First-principles data

[BLYP] magnesium indium telluride [P-42m] (remark: doubtful): static k value = 12.6
[HSE06+D3(BJ)] Cl6PtS2 [P-1], at 2 GPa: average volume per atom = 22.4 Å^3/atom
[HSE06+D3(BJ)] Bi2GaInS2 [Cm]: average volume per atom = 26.4 Å^3/atom
[DFT-r2SCAN] C4PtSi4Sn [P3m1], +0.5% biaxial strain in the (11-20) plane: out-of-plane strain normal to (11-20) = -0.295 %
[OFR2] AsCa2Cu2Sb [Imma]: mean density of states in a window of roughly ±0.4 eV centred on EF = 0.118 states/eV per atom, ΔE_mix vs. P4/nmm CaCuAs and P4/nmm CaCuSb = 10.88 meV/atom
[DFT-r2SCAN] CaAuZn2Sn [I4mm]: ρ = 7.542 g/cm³, average nearest-neighbor distance = 2.759 Å, lattice constant a = 4.281 Å, unit-cell edge length c = 11.69 Å, mean distance between the tin site and the 5 closest atoms = 2.702 Å
[DFT-r2SCAN] CHfNbS [P-6m2]: average volume per atom = 14.3 Å^3/atom
[PET-MAD-S 1.6 (machine-learned potential)] CdSSeZn [P3m1]: average volume per atom = 24.0 Å^3/atom
[DFT-PBEsol] L12 MnPt3 [Pm-3m], +2% biaxial strain in the (111) plane: lowest ω_opt(Γ) (< 0 if imaginary) = 112.5 cm^-1
[PET-MAD-S 1.6 (machine-learned potential)] AgBr6Na [R-3] (remark: without LO-TO splitting): top zone-centre optical mode = 216 cm^-1
[rev-vdW-DF2] Sn2S3Te [P3m1]: average volume per atom = 25.6 Å^3/atom
[DFT-PBEsol] La2AsS [P4/mmm]: ΔEf = -1.91 eV per atom
[DFT-PBEsol] MgAgAs-type ErPdSb: average volume per atom = 23.0 Å^3/atom
[DFT-r2SCAN] WGe2 [I4/mmm], +2% biaxial strain in the (001) plane, other dimensions held: lowest ω_opt(Γ) (< 0 if imaginary) = 147.8 cm^-1
[DFT-PBEsol] Cu2In [Cmcm], +1.5% biaxial strain in the (001) plane: average volume per atom = 15.0 Å^3/atom
[DFT-HSE06] AuGe [P63/mmc]: lowest ω_opt(Γ) (< 0 if imaginary) = 37.22 cm^-1
[PET-MAD-S 1.6 (machine-learned potential)] CsSeTeY [R3m]: average volume per atom = 36.0 Å^3/atom
[DFT-HSE06] MgSiZr [P-6m2]: lowest ω_opt(Γ) (< 0 if imaginary) = 63.04 cm^-1
[PET-MAD-S 1.6 (machine-learned potential)] YGe2TaO8 [I-4]: average volume per atom = 10.6 Å^3/atom
[DFT-HSE06] BaO6Se2Sr [R-3]: bulk elastic modulus = 46 GPa
[DFT-PBEsol] AuC2K [P4/mmm]: ΔEf = 0.25 eV per atom
[DFT-HSE06] BiCdCs [P4/nmm], +3.6% shear strain between [100] and [001]: calculated bandgap = 0.00 eV
[DFT-PBEsol] BaIr2O6 [P-31m]: mean density of states in a window of roughly ±0.4 eV centred on EF = 0.608 states/eV per atom, VRH shear modulus G = 31.70 GPa, polycrystalline Young's modulus (Hill) = 85.56 GPa, elastic stiffness coefficient c11 = 205.8 GPa, elastic stiffness coefficient c12 = 140.7 GPa, elastic stiffness coefficient c13 = 51.42 GPa
[SevenNet-l3i5 (machine-learned potential)] YCuOSe [P4/nmm], at 7.5 GPa: average volume per atom = 15.5 Å^3/atom